Calculated properties

Crystal  System  Method  Remark  Result
Al2O3(0001) (α phase, clean surface)  C atom (bonded to H and 2 C, and to Al of the surface; one of 2 alike) of intact adsorbed MgCp2, surface coverage 0.73 nm⁻²  PBEsol ΔSCF on r2SCAN+rVV10 geometries  its lab check passed, but had no case like this; partly dissociated, with a bond stretched by over 18%  C 1s core-electron binding energy (CEBE) from the adsorbate-free substrate's vacuum level on a scale anchored to one measured line 289.15 eV
α-cristobalite SiO2(101) surface with 2.4 OSi(CH3)3 and 2.4 OH groups per nm²  C atom (in C5H10O2; bonded to 2 O and C, and to C of the surface) of reacted tBuCOOH (turned into C6H13O2 (with CH3 from the slab, on Si)), surface coverage 0.61 nm⁻²  HSE06 ΔSCF on r2SCAN+rVV10 geometries  its lab check passed, but had no case like this; one of several forms of this termination; other products may be lower  C 1s core-electron binding energy (CEBE) from the adsorbate-free substrate's vacuum level on a scale anchored to one measured line 293.11 eV
Ru(0001)-p(2×2)-O (θ = 1/4, hcp sites)  C atom (bonded to H, O and 2 C) of intact adsorbed AlMe2(OiPr), surface coverage 0.99 nm⁻²  PBEsol ΔSCF on r2SCAN+rVV10 geometries  its lab check passed, but had no case like this  carbon 1s electron binding energy below the Fermi level after calibration against a single experimental peak 285.48 eV
monoclinic HfO2(-111) hydroxylated to 2.3 bridged and 2.3 terminal OH groups/nm²  C atom (bonded to 3 H and Si; one of 6 alike) of intact adsorbed SiMe3(NHSiMe3), surface coverage 0.76 nm⁻²  r2SCAN ΔSCF on r2SCAN+rVV10 geometries  its lab check passed, but had no case like this  C 1s core-electron binding energy (CEBE) from the adsorbate-free substrate's vacuum level on a scale anchored to one measured line 289.29 eV
bare Mo(110)  C atom (bonded to O and Mo, and to 3 Mo of the surface; C-O 1.25 Å, C-Mo 2.26 Å, C-surface Mo 2.07 to 2.62 Å) of intact adsorbed Mo(CO)6, coverage 0.89 per nm²  RPBE ΔSCF on r2SCAN+rVV10 geometries  its lab check passed, but had no case like this; partly dissociated, with a bond stretched by over 18%  carbon 1s electron binding energy below the Fermi level after calibration against a single experimental peak 284.93 eV